Relaxed structures from a DFT study of the aqueous cleavage of the Si-O bond of Si(OH)3-OH by water (helped by acetic acid); 3 further explicit waters

They can include metastable forms and fragments. Learned potentials proposed many of the starting structures.

The reactants' complex (2 C, 16 H, 10 O and 1 Si atoms, singlet), relaxed in B3LYP-D4 in a continuum of water:
29
pbc="F F F"
O 1.048 -1.514 2.457
Si 0.31 -0.426 1.51
O 0.02 0.886 2.429
O -1.049 -1.126 0.896
O 1.223 0.112 0.242
O -2.135 0.405 -1.046
C -0.398 4.534 -0.974
C 0.021 3.31 -0.218
O -0.045 3.209 1.006
O 0.46 2.33 -0.993
O 1.546 -1.667 -1.724
O 1.327 -4.024 1.532
O -0.307 -3.361 -0.579
H 1.149 -2.456 2.15
H 0.008 1.754 1.956
H -1.52 -0.584 0.206
H 0.763 1.525 -0.467
H -2.87 0.96 -0.74
H -1.443 1.037 -1.305
H 0.438 4.886 -1.598
H -0.718 5.323 -0.284
H -1.225 4.27 -1.652
H -0.768 -2.643 -0.085
H 1.253 -1.314 -2.578
H 1.377 -0.526 -0.515
H 0.733 -3.973 0.746
H 0.926 -4.69 2.112
H -0.999 -3.891 -1.003
H 0.876 -2.348 -1.481

The products' complex (2 C, 16 H, 10 O and 1 Si atoms, singlet), relaxed in B3LYP-D4 in a continuum of water:
29
pbc="F F F"
O 1.869 2.274 -0.965
Si 1.471 1.163 0.168
O 1.782 -0.357 -0.35
O 2.377 1.492 1.478
O 2.353 -0.677 3.09
O -0.414 -1.961 -0.527
C -1.972 0.473 -3.903
C -1.18 0.974 -2.733
O -0.17 1.665 -2.834
O -1.672 0.595 -1.56
O -1.178 0.408 2.688
O 0.044 -1.99 2.228
O -0.147 1.331 0.443
H 1.253 2.251 -1.728
H 1.024 -0.977 -0.469
H 2.434 0.745 2.134
H 1.562 -1.193 2.808
H -0.54 1.008 1.31
H -1.088 -1.379 -0.922
H -1.538 0.829 -4.844
H -3.015 0.812 -3.813
H -1.983 -0.629 -3.886
H 2.196 -0.471 4.024
H -0.397 -2.758 -1.08
H -0.787 -0.5 2.667
H -0.239 -2.822 2.637
H -0.146 -2.081 1.266
H -0.787 0.837 3.465
H -1.112 0.94 -0.792

An intermediate (2 C, 16 H, 10 O and 1 Si atoms, singlet), relaxed in B3LYP-D4 in a continuum of water:
29
pbc="F F F"
O -0.405 -0.386 2.866
Si 0.494 0.007 1.518
O -0.114 -0.247 -0.009
O 0.006 1.676 1.568
O 1.048 -1.876 1.483
O 0.345 -2.296 -1.693
C -2.162 3.846 -2.082
C -1.518 2.848 -1.167
O -1.032 3.367 -0.059
O -1.446 1.643 -1.421
O 2.788 -2.503 -0.448
O -0.773 -3.569 0.494
O 2.135 0.276 1.678
H -0.262 -1.27 3.231
H -0.598 0.498 -0.441
H -0.044 2.063 2.454
H 0.333 -2.524 1.217
H 0.147 -1.48 -1.163
H 0.059 -2.112 -2.6
H -1.432 4.628 -2.342
H -2.995 4.338 -1.555
H -2.53 3.357 -2.992
H -0.618 2.657 0.553
H 2.053 -2.458 -1.104
H 1.798 -2.062 0.847
H -0.505 -3.341 -0.424
H -0.534 -4.502 0.607
H 3.399 -1.794 -0.702
H 2.364 1.216 1.685

An intermediate (2 C, 16 H, 10 O and 1 Si atoms, singlet), relaxed in B3LYP-D4 in a continuum of water:
29
pbc="F F F"
O 0.773 -3.135 0.427
Si 0.513 -1.565 -0.076
O 1.215 -1.102 -1.532
O -0.711 -0.635 0.544
O 1.73 -0.837 0.948
O -2.851 0.653 -0.585
C 0.906 3.269 3.205
C 0.793 1.959 2.484
O 1.936 1.5 2.016
O -0.271 1.353 2.342
O -0.876 -2.384 -1.14
O -2.285 -0.937 -2.739
O 0.06 0.024 -3.776
H 1.458 -3.23 1.104
H 2.031 -0.593 -1.414
H -0.46 0.033 1.228
H 2.628 -1.194 0.875
H -2.12 0.169 -0.131
H -3.655 0.414 -0.1
H -0.085 3.634 3.501
H 1.537 3.136 4.098
H 1.405 4.006 2.557
H 1.823 0.586 1.571
H -0.596 -3.175 -1.626
H -1.434 -1.817 -1.788
H -1.554 -0.475 -3.218
H -2.618 -0.284 -2.077
H 0.508 -0.351 -2.981
H 0.2 0.982 -3.716
